At the HSE06 ΔSCF on r²SCAN+rVV10 geometries level, a surface Al atom (bonded to 3 O, and to C of the adsorbate; 0.3 Å above the adsorbate-free surface's top heavy atom) beside reacted CF2 (split into CF (on Al and O) and F (on Al)) on bare α-Al2O3(0001) (coverage 0.73 per nm²) (remark: its lab check passed, but had no case like this; its calibration, in a metal, may not carry over; other products may be lower) shows an Al 2p3/2 binding energy (referenced to the vacuum level of the adsorbate-free surface, calibrated to one measured line) of 78.92 eV.